Ga vacancy near the interface of Al2O3 on In0.5Ga0.5As(001) with As surface termination, 2.4 Å deep in In0.5Ga0.5As at the lower interface 2, As-terminated In0.5Ga0.5As(001)/Al2O3, 4 As neighbours; HSE (remark: one site in one model; a metastable level; the defect moves or rebonds away from this site; not converged with the cell's size; this method missed its lab check; includes rebonding); vertical level above valence band of In0.5Ga0.5As (charge 0 to -1) 1.28 eV; relaxation energy after the vertical transition (charge 0 to -1) 0.76 eV; mass-weighted displacement ΔQ between the charge states (0/-1) 33.6 amu^½ Å
formation of SiClI* and I* from adsorbed SiClI2 on (010)-oriented ScSi with Sc/Si surface termination (Miller indices for c < a < b); rev-vdW-DF2 (remark: not checked against measurements); reaction energy (each species adsorbed separately) -0.98 eV
bare GaAs(110), N atom (bonded to 2 C and Hf; one of 2 alike) of intact adsorbed Hf(NMe2)4, coverage 0.74 per nm²; r2SCAN ΔSCF on r2SCAN+rVV10 geometries (remark: not checked against measurements); core-level N 1s binding-energy shift (relative to N bonded to 2 C and Hf in gaseous Hf(NMe2)4) 0.19 eV; initial-state part of the N 1s shift (relative to N bonded to 2 C and Hf in gaseous Hf(NMe2)4) 1.53 eV; final-state (screening) part of the N 1s shift (relative to N bonded to 2 C and Hf in gaseous Hf(NMe2)4) -1.34 eV
amorphous In-Ga oxide (In:Ga = 1:1), In atom (bonded to 7 O; 2.66 Å from the defect) at interstitial H (charge +1; as a hydroxyl; nearest metals Ga at 2.4 Å, Ga at 2.5 Å, In at 2.6 Å, In at 2.6 Å and In at 2.7 Å); r²SCAN (remark: not checked against measurements; a learned potential made the glass; without the cell's charged background, about 0.2 eV higher per unit of positive charge; with the core hole its sign may differ); initial-state In 1s binding-energy shift (relative to its element's mean in the defect-free film) -0.14 eV; initial-state In 1s binding-energy shift (relative to the same atom without the defect) 0.07 eV
Mo((CH3)3CN)2Cl2* → Mo((CH3)3CN)2Cl* + Cl* on Mo(110) with 11.4 H nm⁻² preadsorbed, slab cell with a surface area of 1.75 nm²; RPBE//rev-vdW-DF2 (remark: the barrier may be too high, as the path starts above the reactants' lowest state; the clean surface's value is doubtful); energy of the transition state less that on the clean surface, both relative to the gas 1.49 eV
amorphous In-Zn oxide (In:Zn = 1:2), Zn atom (bonded to 4 O; 3.41 Å from the defect) at interstitial H (charge -1; as H on metal; nearest metals Zn at 1.7 Å, In at 2.0 Å, Zn at 2.7 Å, In at 2.8 Å and Zn at 2.9 Å); HSE06 on r2SCAN geometries (remark: such values missed their lab check; a learned potential made the glass; usually not the lowest form at this charge; includes a lasting rearrangement of the glass); quadrupole coupling C_Q of ⁶⁷Zn -24.1 MHz
Ge(110):H (one H per top Ge atom) after 8.8 nm⁻² of the H is displaced by Cl, 1.36 nm² slab cell; r2SCAN+rVV10 (remark: from a provisional projection); mean Cl-Ge ICOHP (added Cl bonded to 1 Ge) -6.53 eV; mean Cl-Ge bond order ICOBI (added Cl bonded to 1 Ge) 0.91
alpha-quartz SiO2 [P3221], Ga on Si's site next to interstitial Li, charge 0; r²SCAN (remark: such values missed their lab check); initial-state Si 2p binding-energy shift from the perfect crystal (mean over 2 atoms 3.7 Å from the defect's centre) -0.54 eV; initial-state Si 2p binding-energy shift from the perfect crystal (one atom 3.9 Å from the defect's centre) 0.57 eV; initial-state Si 2p binding-energy shift from the perfect crystal (one atom 4.0 Å from the defect's centre) 0.34 eV
monoclinic HfO2, Si-Zr pair (Si_Hf–Zr_Hf), charge +1, spin 1/2, about C1 symmetry, nucleus: Hf with 7 O at 2.02 to 2.27 Å, 2.15 Å from the atom with the most spin; HSE (remark: the isotropic part lacks core polarization); principal ¹⁷⁷Hf hyperfine value (smallest in size) -6.75 MHz; principal ¹⁷⁷Hf hyperfine value (middle in size) -8.46 MHz; principal ¹⁷⁷Hf hyperfine value (largest in size) -9.16 MHz
the gas-phase dissociation W(CO)5(NMe3) → W(CO)4(NMe3) + CO; ωB97M-V//ωB97X-D3(BJ) (remark: not checked against measurements); bond dissociation energy at 0 K 1.64 eV
bare TiC(100), ordered monolayer of the amine C12H27N (R-NH2 → RNH2*, R = dodecyl), 3.57 molecules per nm², 1 per cell; rev-vdW-DF2 (remark: this kind of calculation missed its lab check); monolayer thickness (from the uncoated surface's top atom to the molecules', not counting H) 11.2 Å
GaSb-I, Sb antisite on the Ga site, energetically preferred configuration in each charge state; r²SCAN (remark: not checked against measurements); isotropic principal value of the elastic dipole (positive if it expands the crystal) (charge +2, Fermi level at the valence band top) 7.3 eV
GaN (10-10) slab with every top Ga bonded to one F and every top N to one H, after 1.0 N/nm² were exchanged, each N for 3 F, reaction N(surface) + 3/2 F2(g) → 3 F(surface) + 1/2 N2(g), 0.99 nm² slab cell; HSE06//r2SCAN+rVV10 (remark: not checked against measurements; a rebuilt layer, which a real surface needn't reach); mean reaction energy (from zero up to this coverage) -8.16 eV
SiO2-covered Si(001), O atom (bonded to 2 Si at 1.59 to 1.65 Å with an angle of 168°; 3.1 Å from the defect's centre; 1.0 Å into the Si from the interface) at a Si dangling bond (backed by three Si, a model of the Pb1 centre) with added O (charge +1; 0.8 Å into the Si from the interface) in a stack; HSE06 ΔSCF (remark: atoms' shifts narrowly missed their lab check; one small model of the interface; the defect has rebonded away from its first site); core-level O 1s binding-energy shift (relative to the same atom without the defect) 0.63 eV
BN [F-43m], Si on B's site, charge 0, spin 1/2, about C3v symmetry, nucleus: N with 4 B at 1.57 Å, 4.67 Å from the atom with the most spin; PBEsol on HSE06 geometries (remark: this charge is never the stable one; the cell is far too small for this state); isotropic ¹⁴N hyperfine coupling a 13.8 MHz; axial ¹⁴N hyperfine coupling b (A∥ = a + 2b) 0.02 MHz; quadrupole coupling eQVzz/h of ¹⁴N -0.04 MHz; net spin on the atom (in its Voronoi cell) 0.004 electrons
4H-SiC (space group P6₃mc) in which S replaces 2.78% of the Si atoms (1.3×10²¹ cm⁻³), neutral dopants in a periodic supercell, hexagonal site with 4 C neighbours, lattice fixed at the undoped host's r2SCAN values, site symmetry m, without spin-orbit coupling; HSE06 on r2SCAN geometries (remark: not checked against measurements; another form is close in energy, and other methods may prefer it); shift on doping of the lowest level into which the valence band edge splits -0.425 eV; spectral weight of the lowest level into which the valence band edge splits 9 %; shift on doping of the second-lowest level into which the valence band edge splits -0.040 eV; spectral weight of the second-lowest level into which the valence band edge splits 48 %; shift on doping of the third-lowest level into which the valence band edge splits 0.163 eV; spectral weight of the third-lowest level into which the valence band edge splits 32 %
an O vacancy near the interface of amorphous Y2O3 on amorphous SiO2, 1.3 Å into the amorphous Y2O3 from interface 1, total charge 0, reaction: among the atoms of the O vacancy + H2, a step that breaks Y-O, Y-H, Y-O and Y-H and forms Y-H, Y-O, Y-H and Y-H; r²SCAN (remark: one path at one site in one model; a more direct path may be much lower; an end point may not be fully relaxed; more than one step, with one saddle converged; the path dips below its end; not checked against measurements); reverse barrier 1.28 eV
β-Ga2O3 [C2/m], N on O's site next to interstitial Ga, charge +1, spin 1/2, on the O site with 3 Ga at a mean 1.87 Å, about Cs symmetry, nucleus: O with 3 Ga at 1.84 to 1.98 Å, 3.08 Å from the atom with the most spin, mean of 2 alike; HSE (remark: this charge is never the stable one); net p spin on the atom (in its PAW sphere) 0.056 electrons
amorphous silicon oxyfluoride (SiOF) whose F atomic fraction is 7% (represented by Si36F8O68), reaction Si-F + H2S → Si-SH + HF of one molecule with one Si-F bond, for a single 1.58 Å bond judged typical, the attacked silicon binding fluorine at 1.58 Å and three oxygen atoms at 1.61, 1.61 and 1.61 Å, the leaving fluorine binding 1 Si; r2SCAN on r2SCAN+rVV10 geometries (remark: the same calculation in r2SCAN+rVV10 missed its lab check on reaction energies; the glass is a bond-switching model); reaction energy (from the free gas and the empty glass, with the by-product removed to the gas, negative if favourable) 1.19 eV
F_O in amorphous Ga-Zn oxide (Ga:Zn = 2:1), O position with first-shell Ga at 1.84, 1.88 Å and Zn at 1.96 Å in the undefected host, E_F at the CB minimum, (1/2)F2 and (1/2)O2 as energy references; DD-PBE0 (remark: a learned potential made the glass; not checked against measurements; one site in one model); formation energy (charge -1) 0.02 eV
elementary step AlClI* + * → AlCl* + I* on NiAl(100) with Al termination; harmonic transition-state theory on optB88-vdW//rev-vdW-DF2 (remark: the same calculation in rev-vdW-DF2 missed its lab check on barriers; the saddle is mainly another motion than the bond's breaking); log10 of the forward rate constant in s⁻¹ (200 °C) 12.1; log10 of the forward rate constant in s⁻¹ (300 °C) 12.1; log10 of the forward rate constant in s⁻¹ (400 °C) 12.1; log10 of the backward rate constant in s⁻¹ (300 °C, per site at unit coverages) 6.5
aq. reaction producing AlCl2(ONH2)(H2O) + H2O from H2O2 + AlCl2(NH2)(H2O), undissociated solutes at 1 mol L⁻¹ in pure water, no explicit solvent molecules; r2SCAN-D4/SMD//B3LYP-D4 (remark: checked against only a few measurements); Gibbs energy of reaction at 25 °C -90.4 kJ/mol
Si substituted at the Ru position in non-crystalline Ru80P20, mean of the per-site values; RPBE on r2SCAN geometries (remark: not checked against measurements; a learned potential made the glass; sites were chosen for an easy hop of the host's atom); binding energy to a neighbouring Ru vacancy (positive if they attract) 0.15 eV; barrier to hop into a neighbouring Ru vacancy 0.61 eV
interstitial H in amorphous In-Zn oxide (In:Zn = 1:5), mean over sites; DD-PBE0 + transition-state theory with r2SCAN prefactors (remark: a learned potential made the glass; not checked against measurements; only 8 of 24 sites gave a value; a larger cell would probably lower r2SCAN's barrier at most sites); log10 of the lowest-barrier hop's rate per second (charge -1, from H on metal to a hydroxyl, at 100 °C) -0.6
O vacancy with added H near the interface of orthorhombic Hf0.5Zr0.5O2(100) on amorphous Al2O3, z = 0.0 Å into amorphous Al2O3, with z = 0 at interface 1; HSE (remark: one site in one model); net spin moment (charge state 0) 1 μB; length of the H atom's shortest bond, to Zr (charge state 0) 2.076 Å; intrinsic atomic orbital (IAO) charge of the H atom (charge state 0) -0.27 e; largest Hirshfeld spin of one atom, on Zr (charge state 0) 0.55 μB
amorphous In2O3, O atom (bonded to 4 In at 2.07 to 2.28 Å) (the lower in coupling of 2 such), defect-free, quenched sample 6; HSE06 on r2SCAN geometries (remark: such values missed their lab check; a learned potential made the glass); quadrupole coupling C_Q of ¹⁷O -2.34 MHz
theta-Al2O3, H interstitial defect, charge +1, Cs symmetry, local vibrational mode: the 2nd highest of 2, a bend or wag of H across its bond to O; r²SCAN; share of the mode's kinetic energy (on the defect's H) 0.86; share of the mode's kinetic energy (on an O 0.97 Å from the defect's H) 0.06
CdS [P6_3mc, #186], B4 structure, fully relaxed (pure) shear in the (10-10)[-12-10] system; RPBE; true shear stress (at 1.4% shear strain) 0.24 GPa; true shear stress (at 3.5% shear strain) 0.59 GPa; true shear stress (at 7% shear strain) 1.15 GPa; true shear stress (at 10.5% shear strain) 1.67 GPa; true shear stress (at 14% shear strain) 2.12 GPa; true shear stress (at 17.5% shear strain) 2.50 GPa
CH3CH(CH2)CH3 group transfer from adsorbed Al(CH3CH(CH2)CH3)(CH2CHCH2) to the Al-terminated Ni2Al3(10-11) surface leaving adsorbed Al(CH2CHCH2); rev-vdW-DF2 (remark: this method puts whole depositions too far uphill); reaction energy (each species adsorbed separately) -0.20 eV
Pd2Al3 [P-3m1], free-standing 3 nm thick (10-10) film, 25 atomic layers, both faces Al-terminated, 300 K, current along [1-210]; RPBE on rescaled r2SCAN geometries (remark: not checked against measurements); ballistic conductance per width (Fermi level shifted by -0.2 eV) 19.7 G₀/nm; ballistic conductance per width (Fermi level shifted by -0.1 eV) 19.5 G₀/nm; ballistic conductance per width (Fermi level shifted by +0.1 eV) 19.0 G₀/nm; ballistic conductance per width (Fermi level shifted by +0.2 eV) 20.3 G₀/nm
In-Ga-Zn oxide (amorphous, 3:2:1 metal atomic ratio), In atom (bonded to 6 O; 3.87 Å from the defect) at interstitial H (charge -1; as a hydroxyl; nearest metals Ga at 2.4 Å, In at 2.8 Å, In at 3.0 Å, In at 3.2 Å and Ga at 3.2 Å); r²SCAN (remark: not checked against measurements; a learned potential made the glass; it may ionize in a larger cell; metals trap two of the electrons, and in HSE06 such forms are almost never as stable as charge +1; includes a lasting rearrangement of the glass; without the cell's charged background, about 0.2 eV higher per unit of positive charge; with the core hole its sign may differ); initial-state In 1s binding-energy shift (relative to its element's mean in the defect-free film) 0.00 eV; initial-state In 1s binding-energy shift (relative to the same atom without the defect) 0.02 eV
the second transition state in the aqueous cleavage of the Si-H bond of Si(OSiH3)(SiH3)2-H (a cluster model of silicon's native oxide) by HF2⁻ with NH4⁺, 3 further explicit waters, etchant at 1 mol/L, its parts already together, associative path; at this point: Si-H breaks and H transfer; B3LYP-D4/C-PCM; Si-H distance (bond to the leaving group) 1.889 Å; magnitude of the imaginary frequency 299 cm-1